Calculated properties

crystal & case & method & remark & result \\
\hline
gas-phase oxygen transfer Rh(C2H4)2(acac) + N2O → RhO(C2H4)2(acac) + N2 & acac: acetylacetonate & transition-state theory with Eckart tunneling on PW6B95-D3(BJ)//ωB97X-D3(BJ) & the same calculation in ωB97M-V missed its lab check on rates; needs a change of spin, so may be far slower; a far lower saddle may exist & triplet-channel log₁₀[k_∞(100 °C)/(cm³ molecule⁻¹ s⁻¹)] -39.0; triplet-channel log₁₀[k_∞(200 °C)/(cm³ molecule⁻¹ s⁻¹)] -33.4; triplet-channel log₁₀[k_∞(300 °C)/(cm³ molecule⁻¹ s⁻¹)] -29.7; triplet-channel log₁₀[k_∞(400 °C)/(cm³ molecule⁻¹ s⁻¹)] -27.0 \\
homogeneous gas-phase protolytic reaction between Si(OCH3)4 and CH3SH producing Si(OCH3)3(SCH3) and CH3OH & - & transition-state theory with Eckart tunneling on PBE0-D3(BJ)//ωB97X-D3(BJ) & the same calculation in ωB97M-V missed its lab check on rates & log10 of the bimolecular rate constant in cm³/(molecule·s) at 100 °C (high-pressure limit) -32.1; log10 of the bimolecular rate constant in cm³/(molecule·s) at 200 °C (high-pressure limit) -28.4; log10 of the bimolecular rate constant in cm³/(molecule·s) at 300 °C (high-pressure limit) -26.0; log10 of the bimolecular rate constant in cm³/(molecule·s) at 400 °C (high-pressure limit) -24.3 \\
homogeneous gas-phase protolytic reaction between SiBr2(OH)2 and H2O producing SiBr(OH)3 and HBr & - & transition-state theory with Eckart tunneling on r2SCAN-D4//ωB97X-D3(BJ) & the same calculation in ωB97M-V missed its lab check on rates; part of the path wasn't followed, so the barrier may be higher & log10 of the bimolecular rate constant in cm³/(molecule·s) at 100 °C (high-pressure limit) -20.7; log10 of the bimolecular rate constant in cm³/(molecule·s) at 200 °C (high-pressure limit) -19.4; log10 of the bimolecular rate constant in cm³/(molecule·s) at 300 °C (high-pressure limit) -18.5; log10 of the bimolecular rate constant in cm³/(molecule·s) at 400 °C (high-pressure limit) -17.9 \\